r2SCAN+rVV10 predicts that the band of the O-H stretch of OH bonded to Hf (the 2nd highest in wavenumber of 3 such; one mode per cell) at the reacting site before the step Hf-O-H* + ZnEt2 → Hf-O-ZnEt* + C2H6 (earlier: HfCl4 binds at O-H and loses Cl as HCl, then H2O replaces the grafted group's Cl with OH, releasing HCl (three times)) on α-cristobalite SiO2(101) with 4.9 single silanols per nm² (1.6 nm² cell) (remark: not checked against measurements) has an out-of-plane IR intensity per cell of 0.3 km/mol.